## K2Li2PbO4 in C2/m, neutral Li vacancy, 27-atom cell
r2SCAN meta-GGA results
net μ$_{spin}$ per cell: 1 μ_B
highest spin moment of any atom: 0.724 μ_B

## diamond (C), substitutional Se impurity (Se$_{\mathrm{C}}$), 1 in 54
WC results
remark: doubtful
net μ$_{spin}$ per cell: 0.201 μ_B
highest spin moment of any atom: 0.016 μ_B

## half-Heusler TiPtGe, substitutional Mo impurity at the Ge site (Mo$_{\mathrm{Ge}}$), 12.5% Mo
r²SCAN+D3(BJ)-ATM results
net μ$_{spin}$ per cell: 2 μ_B
highest spin moment of any atom: 1.162 μ_B

## Sc$_5$GaN$_6$ in Pmmm, orthorhombic, neutral Sc vacancy defect (Vac$_{\mathrm{Sc}}$) (site 1 of 3), 48-atom cell
r²SCAN+D3(BJ)-ATM results
remark: doubtful: the moment doesn't fit the electron count, so bands are partly filled on this k-mesh
net μ$_{spin}$ per cell: 0.564 μ_B
highest spin moment of any atom: 0.147 μ_B

## V3GaO8 in P1, P substituting for O (site 6 of 8), 1 in 24
HSE06 hybrid DFT results
net μ$_{spin}$ per cell: 5 μ_B

## Cd$_5$HgSe$_6$ in Cm, monoclinic, substitutional As impurity at the Se site (As$_{\mathrm{Se}}$) (site 4 of 6), 1 in 18
r2SCAN meta-GGA results
remark: doubtful
net μ$_{spin}$ per cell: 0.499 μ_B
highest spin moment of any atom: 0.147 μ_B

## Mg$_3$GaAlN$_4$ in Cc, monoclinic, neutral Mg vacancy defect (Vac$_{\mathrm{Mg}}$) (site 3 of 3), 36-atom cell
DFT (PBEsol) results
remark: doubtful: the moment doesn't fit the electron count, so bands are partly filled on this k-mesh
net μ$_{spin}$ per cell: 0.740 μ_B
highest spin moment of any atom: 0.097 μ_B

## zincblende HgS, substitutional Ir impurity at the Hg site (Ir$_{\mathrm{Hg}}$), 1 in 16
DFT (PBEsol) results
remark: doubtful: the moment doesn't fit the electron count, so bands are partly filled on this k-mesh
net μ$_{spin}$ per cell: 1.593 μ_B
highest spin moment of any atom: 0.584 μ_B

## L12 Pt$_3$In, substitutional Fe impurity at the In site (Fe$_{\mathrm{In}}$), 1 in 8
AM05+SOC results
remark: doubtful
net μ$_{spin}$ per cell: 4.603 μ_B

## CsAuZnSe$_2$ in C2/m, monoclinic, neutral Cs vacancy defect (Vac$_{\mathrm{Cs}}$), 30-atom cell
mBJ results
remark: doubtful
net μ$_{spin}$ per cell: 0.319 μ_B
highest spin moment of any atom: 0.038 μ_B

## In$_3$Ga$_3$AlSb$_7$ in Cm, monoclinic, neutral H in an interstitial position (H$_{\mathrm{i}}$), 42-atom cell
HSEsol results
remark: doubtful
net μ$_{spin}$ per cell: 0.500 μ_B
highest spin moment of any atom: 0.034 μ_B

## MgSc$_2$HfO$_6$ in R3, rhombohedral, neutral Sc vacancy defect (Vac$_{\mathrm{Sc}}$) (site 1 of 2), 40-atom cell
DFT (PBEsol) results
net μ$_{spin}$ per cell: 2.998 μ_B
highest spin moment of any atom: 0.476 μ_B

## LaCoH6 in R-3m, Nd substituting for La, 1 in 4
DD-r²SCANH results
net μ$_{spin}$ per cell: 3 μ_B

## CsScUSe$_5$ in Cmcm, orthorhombic, neutral Sc interstitial (Sc$_{\mathrm{i}}$), 32-atom cell
HSE06 hybrid DFT results
net μ$_{spin}$ per cell: 11 μ_B
highest spin moment of any atom: 2.723 μ_B

## Fr$_2$TlRhF$_6$ in Fm$\bar{3}$m, cubic, substitutional Zn impurity at the Tl site (Zn$_{\mathrm{Tl}}$), 1 in 4
r2SCAN meta-GGA results
remark: doubtful: the moment doesn't fit the electron count, so bands are partly filled on this k-mesh
net μ$_{spin}$ per cell: 0.750 μ_B
highest spin moment of any atom: 0.335 μ_B

## PbGeI$_4$ in C2/m, monoclinic, substitutional Al impurity at the Pb site (Al$_{\mathrm{Pb}}$), 25% Al
r2SCAN meta-GGA results
net μ$_{spin}$ per cell: 1 μ_B
highest spin moment of any atom: 0.446 μ_B

## Ga$_2$Al$_4$P$_3$As$_3$ in P3m1, trigonal, substitutional Ge impurity at the Ga site (Ge$_{\mathrm{Ga}}$) (site 1 of 2), 1 in 8
DFT (PBEsol) results
remark: doubtful: the moment doesn't fit the electron count, so bands are partly filled on this k-mesh
net μ$_{spin}$ per cell: 0.725 μ_B
highest spin moment of any atom: 0.085 μ_B

## Cs$_4$FeO$_3$ in P$\bar{1}$, triclinic, neutral O vacancy defect (Vac$_{\mathrm{O}}$) (7-fold site), 32-atom cell
DFT (PBEsol) results
remark: doubtful: the moment doesn't fit the electron count, so bands are partly filled on this k-mesh
net μ$_{spin}$ per cell: 14.17 μ_B
highest spin moment of any atom: 3.002 μ_B

## Li4SeO5 in C2/c, V substituting for Se, 1 in 4
mBEEF results
net μ$_{spin}$ per cell: 0.999 μ_B
highest spin moment of any atom: 0.521 μ_B

## Mg$_2$Cd$_2$S$_3$Se in Cm, monoclinic, neutral Mg vacancy defect (Vac$_{\mathrm{Mg}}$) (next to 3 S and 1 Se), 32-atom cell
r2SCAN meta-GGA results
net μ$_{spin}$ per cell: 2 μ_B
highest spin moment of any atom: 0.387 μ_B

## orthorhombic CaZrO3 in Pnma, As substituting for O (4-fold site), 1 in 24
PBEsol+SOC results
net μ$_{spin}$ per cell: 0.995 μ_B
highest spin moment of any atom: 0.321 μ_B
largest magnitude of the atomic orbital moment μ$_L$: 0.044 μ_B

## KNa$_2$PO$_3$S in Cm, monoclinic, neutral P vacancy defect (Vac$_{\mathrm{P}}$), 32-atom cell
r2SCAN meta-GGA results
net μ$_{spin}$ per cell: 1 μ_B
highest spin moment of any atom: 0.030 μ_B

## SrBiFeTiO6 in R3, Se substituting for O (next to 1 Fe and 1 Ti), 1 in 24
DFT (PBEsol) results
remark: not the ground state
net μ$_{spin}$ per cell: 20 μ_B
highest spin moment of any atom: 3.703 μ_B

## zircon-type LuVO$_4$ in I4$_1$/amd, tetragonal, substitutional Ge impurity at the vanadium site (Ge$_{\mathrm{V}}$), 1 in 6
DFT (PBEsol) results
net μ$_{spin}$ per cell: 1 μ_B
highest spin moment of any atom: 0.145 μ_B

## LiZn$_2$GaO$_4$ in I$\bar{4}$2m, tetragonal, substitutional Cu impurity at the Zn site (Cu$_{\mathrm{Zn}}$), 1 in 8
r²SCAN+D4 results
net μ$_{spin}$ per cell: 1 μ_B

## CoNiSi in Pnma, orthorhombic, substitutional Mg impurity at the Si site (Mg$_{\mathrm{Si}}$), 1 in 8
HSE06 hybrid DFT results
remark: doubtful
net μ$_{spin}$ per cell: 11.74 μ_B
highest spin moment of any atom: 1.589 μ_B

## β-LiFePO$_4$, substitutional Cr impurity at the Fe site (Cr$_{\mathrm{Fe}}$), 1 in 4
DFT (PBEsol) results
remark: doubtful: the moment doesn't fit the electron count, so bands are partly filled on this k-mesh
net μ$_{spin}$ per cell: 15.29 μ_B
highest spin moment of any atom: 3.417 μ_B

## CrVO4-type PVO$_4$, substitutional Si impurity at the P site (Si$_{\mathrm{P}}$), 1 in 6
r²SCAN+D3(BJ) results
remark: not the ground state
net μ$_{spin}$ per cell: 11 μ_B
highest spin moment of any atom: 1.624 μ_B

## HfSn2Se6 in P-3m1, neutral Se vacancy (site 1 of 3), 36-atom cell
DFT-LDA results
remark: doubtful
net μ$_{spin}$ per cell: 0.494 μ_B
highest spin moment of any atom: 0.066 μ_B

## PbSnS3 in Pnma, Bi substituting for Sn, 1 in 8
DFT-LDA results
remark: doubtful
net μ$_{spin}$ per cell: 0.095 μ_B
highest spin moment of any atom: 0.004 μ_B

## TlSnCl$_3$ in R$\bar{3}$, rhombohedral, neutral Tl antisite on the Sn site (Tl$_{\mathrm{Sn}}$), 30-atom cell
MS-PBEl results
net μ$_{spin}$ per cell: 1.002 μ_B
highest spin moment of any atom: 0.353 μ_B

## matlockite-type CaHCl, neutral Ca vacancy defect (Vac$_{\mathrm{Ca}}$), 48-atom cell
HSE06 hybrid DFT results
net μ$_{spin}$ per cell: 2 μ_B